1. amorphous InGaZnO4 (cooled at 270 K/ps), Zn atom (bonded to 4 O at 1.92 to 2.15 Å), defect-free, quenched sample 1: LAK on r2SCAN geometries (remark: such values missed their lab check; a learned potential made the glass) C_Q (e²qQ/h) of ⁶⁷Zn 28.0 MHz
2. amorphous In-Ga-Zn-O (In:Ga:Zn = 1:1:2), Zn atom (bonded to 5 O at 2.06 to 2.15 Å), defect-free, quenched sample 3: LAK on r2SCAN geometries (remark: such values missed their lab check; a learned potential made the glass) C_Q (e²qQ/h) of ⁶⁷Zn 12.4 MHz
3. amorphous In-Ga-Zn oxide (In:Ga:Zn = 2:1:3), Zn atom (bonded to 4 O; 2.40 Å from the defect) at interstitial H (charge -1; as a hydroxyl; nearest metals Zn at 2.4 Å, Zn at 2.6 Å, In at 2.7 Å, In at 2.7 Å and Zn at 2.8 Å): LAK on r2SCAN geometries (remark: such values missed their lab check; a learned potential made the glass; it may ionize in a larger cell; metals trap two of the electrons, and in HSE06 such forms are almost never as stable as charge +1; includes a lasting rearrangement of the glass) C_Q (e²qQ/h) of ⁶⁷Zn 21.4 MHz
4. amorphous In-Zn oxide (In:Zn = 1:3), Zn atom (bonded to 4 O at 1.93 to 1.97 Å), defect-free, quenched sample 1: r²SCAN (remark: such values missed their lab check; a learned potential made the glass) C_Q (e²qQ/h) of ⁶⁷Zn -11.6 MHz, electric field gradient asymmetry parameter 0.49
5. amorphous indium-zinc oxide (2:1 In:Zn), Zn atom (neighbours O at 1.98, 2.04, 2.06, 2.10 and 2.14 Å; nearest metal Zn at 2.85 Å; 2.65 Å from the defect) at interstitial H (charge +1; as a hydroxyl; nearest metals In at 2.6 Å, In at 2.6 Å, Zn at 2.7 Å, Zn at 2.8 Å and Zn at 3.0 Å): r²SCAN (remark: such values missed their lab check; a learned potential made the glass; includes a lasting rearrangement of the glass) C_Q (e²qQ/h) of ⁶⁷Zn -11.7 MHz, electric field gradient asymmetry parameter 0.26
6. amorphous In-Ga-Zn-O (In:Ga:Zn = 1:3:6), Zn atom (bonded to 4 O at 1.96 to 2.03 Å), defect-free, quenched sample 3: LAK on r2SCAN geometries (remark: such values missed their lab check; a learned potential made the glass) C_Q (e²qQ/h) of ⁶⁷Zn 19.7 MHz
7. amorphous In-Ga-Zn-O (In:Ga:Zn = 1:3:2), Zn atom (bonded to 4 O; 3.82 Å from the defect) at an O vacancy holding two H (charge 0; as two H on metals; the missing O was bonded to 2 In and 1 Ga; nearest metals In at 1.8 Å, Ga at 1.8 Å, In at 2.3 Å, Ga at 3.1 Å and Ga at 3.2 Å): r²SCAN (remark: such values missed their lab check; a learned potential made the glass) C_Q (e²qQ/h) of ⁶⁷Zn 21.9 MHz, electric field gradient asymmetry parameter 0.46
8. amorphous In-Ga-Zn-O (In:Ga:Zn = 5:1:6), Zn atom (bonded to 4 O at 1.92 to 2.08 Å), defect-free, quenched sample 2: r2SCAN with semicore states (remark: such values missed their lab check; a learned potential made the glass) C_Q (e²qQ/h) of ⁶⁷Zn -23.0 MHz